{"formula": "gaseous FCN", "case": "name: cyanogen fluoride", "xc": "ωB97X-D3(BJ)", "Hirshfeld charge on the F atom [e]": 0.04, "Hirshfeld charge on the C atom [e]": 0.20, "Hirshfeld charge on the N atom [e]": -0.24}